Computed values

r2SCAN meta-GGA run on W2CrMo3 in #38 finished: theoretical density = 12.98 g cm⁻³, average nearest-neighbor distance = 2.679 Å, lattice parameter along the a axis = 4.394 Å, unit-cell edge length b = 4.405 Å, unit-cell parameter c = 9.350 Å, average bond length from Cr to its 14 closest atoms = 2.871 Å